First-principles data

Formula & Case & Method & Remark & Frozen-atom removal energy (to take neutral HfCl4 far away with every atom frozen) [eV] \\
\hline
Cl-modified a-HfO$_{2}$ (O → 2 Cl, 2.5 per nm²), initially bare & recoil ejection of HfCl4 from the surface, HfCl$_{4}$ kicked as a unit along the outward surface normal, shared ligands included, bound by 2 Hf-O and 4 Cl-Hf bonds, Hf 2.38 Å below the topmost atom, 1.19 nm² supercell, T = 0 K & DFT (r2SCAN) & not checked against measurements; a learned potential made the glass & 14.20 \\